DFT results

Fe4 Mg1 Mn2 Sn6 (Cmmm, no. 65) | r2SCAN | density 7.72 g/cm³ | cohesive energy 3.55 eV/atom | states at Fermi level 0.517 per eV per atom
Bi1 Ca2 Cs2 Sb1 (P4mm, no. 99) | r2SCAN+rVV10 | density 4.31 g/cm³ | energy above competing phases 1 meV/atom | cohesive energy 2.87 eV/atom
Ni1 Rh1 Te1 (P4/nmm, no. 129) | r2SCAN+rVV10 | density 10.22 g/cm³ | cohesive energy 4.46 eV/atom | states at Fermi level 0.964 per eV per atom
Cr2 O12 Sn1 Zr2 (Pbcn, no. 60) | r2SCAN | density 3.35 g/cm³ | cohesive energy 5.63 eV/atom
Ag1 B3 La2 Na2 O9 (Ima2, no. 46) | r2SCAN | density 4.68 g/cm³ | energy above competing phases 17 meV/atom | cohesive energy 6.05 eV/atom
F6 Ta1 Tl1 (R-3m, no. 166) | r2SCAN | density 6.12 g/cm³ | energy above competing phases 6 meV/atom | cohesive energy 5.12 eV/atom
Cr1 In1 O3 (R-3, no. 148) | r2SCAN | density 6.38 g/cm³ | energy above competing phases 49 meV/atom | cohesive energy 4.98 eV/atom
Au1 Cs1 Hg2 Si2 Te6 (P2/c, no. 13) | r2SCAN+rVV10 | density 6.01 g/cm³ | cohesive energy 2.80 eV/atom
Co2 Ge1 Mg2 Sn1 (P4/nmm, no. 129) | r2SCAN | density 5.83 g/cm³ | energy above competing phases 63 meV/atom | cohesive energy 3.45 eV/atom | states at Fermi level 0.38 per eV per atom
Na1 S3 Si1 Sr3 (P-1, no. 2) | r2SCAN | density 3.17 g/cm³ | energy above competing phases 37 meV/atom | cohesive energy 4.33 eV/atom
Ru2 Sn1 Zn1 (P4/mmm, no. 123) | r2SCAN+rVV10 | density 10.89 g/cm³ | energy above competing phases 121 meV/atom | cohesive energy 4.65 eV/atom | states at Fermi level 0.87 per eV per atom
In1 Te6 Zn5 (P3m1, no. 156) | r2SCAN | density 5.72 g/cm³ | cohesive energy 2.47 eV/atom